First-principles data

formula	symmetry	theory	calculated VBM–CBM gap [eV]
TlNiTcF6	Imma	HSE06	2.6
NaMg2(SeO3)2(OH)	Pnma	HSE06	6.0